platinum indium oxide (Pt2In2O7) in Fd-3m, No. 227, temp. 300 K
functional: r²SCAN
median heat-carrier MFP: 120 nm
median group velocity of heat-carrying phonons: 3.3 km s⁻¹
τ_median of heat-conducting phonons: 39 ps

h-InMnO3 in P6_3cm, No. 185, temp. 600 K
functional: r2SCAN+U
median heat-carrier MFP: 14 nm
median group velocity of heat-carrying phonons: 3.3 km s⁻¹
τ_median of heat-conducting phonons: 3.3 ps